Calculated properties

| compound | symmetry | experiment | functional | result |
|---|---|---|---|---|
| tavorite-type lithium cobalt fluorosulfate | - | - | r2SCAN+U | total magnetic moment per atom 0.0 μB/atom |
| orthorhombic Na$_{5}$AuBi$_{2}$ | Pmm2 | - | r2SCAN+rVV10 | shear modulus of elasticity 7.6 GPa; Young's modulus 19.8 GPa |
| orthorhombic CsLu$_{3}$O$_{5}$ | Pnma | - | r2SCANh | theoretical direct band gap 4.97 eV; crystallographic density D$_{x}$ 8.25 g/cm^3; energy relative to competing phases -4 meV/atom |
| SrCa2F6 | P-3m1 | - | a fit to the RPA's screening (on r2SCAN's bands) | screening wave vector 1.50 Å⁻¹ |
| NaRh3O4 | Pm-3n | - | PBE | enthalpy of formation -0.8 eV per atom |
| orthorhombic dicesium trisulfide | Cmc2$_{1}$ | density 3.47 g/cm³ | PBE | crystallographic density D$_{x}$ 3.26 g/cm^3; energy relative to competing phases -16 meV/atom; cohesive energy per atom 2.96 eV per atom |
| Mn2Rh5CuSb2 | R3m | - | r²SCAN | shear modulus of elasticity 46 GPa; Young's modulus 126 GPa |
| tetragonal NaMn$_{2}$SbTe | P4/nmm | - | r2SCAN+rVV10 | degree of spin polarisation of a current flowing in the best direction 0.0 %; largest altermagnetic band splitting 0.00 eV; average AM spin splitting 0.000 eV; stabilization energy of the best altermagnetic state over the best non-altermagnetic state -0.5 meV per magnetic atom |
| monoclinic RbRuBrF$_{5}$ | P2$_{1}$/m | - | r2SCAN+rVV10 | enthalpy of formation -2.1 eV per atom |
| Gd2BeO4 | Pnma | - | r²SCAN | cell volume per atom 13 Å^3/atom |
| rhombohedral Bi$_{2}$MgSe$_{4}$ | R$\bar{3}$m | - | r²SCAN | ion-clamped dielectric constant (r²SCAN) 11.19 |
| KClO4 | Fmm2 | KClO4 (Pnma): formation enthalpy -102.8 kcal/mol (298 K) | PBE | enthalpy of formation -0.6 eV per atom |